Crystal  System  Method  Remark  Result
SiH3N(CH3)2* → SiH2N(CH3)2* + H* step on Si-terminated CoSi2(111) at a 1,4-diisopropyl-1,4-diazabutadiene (iPr-dad) precoverage of 0.7 nm⁻²  1.49 nm² cell, iPr-dad: 1,4-diisopropyl-1,4-diazabutadiene  rev-vdW-DF2  the saddle is mainly another motion than the bond's breaking  stretched Si-H bond length in the TS geometry (bond breaking) 1.52 Å; magnitude of the imaginary vibrational wavenumber at the saddle point, slab kept rigid 246 cm-1; q_Bader(ads) at the TS -0.07 e; ΔZPE‡ (forward) -0.04 eV
decomposition of surface-bound SiH2I2 to surface-bound SiHI2 and H on Si-terminated IrSi(011) (b < a < c) bearing an F precoverage of 5.1 per nm²  1.57 nm² of surface per periodic cell  rev-vdW-DF2  the saddle is mainly another motion than the bond's breaking  stretched Si-H bond length in the TS geometry (bond breaking) 1.62 Å; magnitude of the imaginary vibrational wavenumber at the saddle point, slab kept rigid 18 cm-1; q_Bader(ads) at the TS 0.45 e; ΔZPE‡ (forward) -0.04 eV
dissociation of adsorbed SiH4 into adsorbed SiH3 and H on F-precovered Mo(321) (10.8 F atoms per nm²)  1.11 nm² of surface per periodic cell  rev-vdW-DF2  the saddle has no imaginary mode on a rigid slab; the layer rearranges into a higher form than its reference, and a lower one may exist  stretched Si-H bond length in the TS geometry (bond breaking) 2.01 Å; q_Bader(ads) at the TS -0.52 e; ΔZPE‡ (forward) -0.02 eV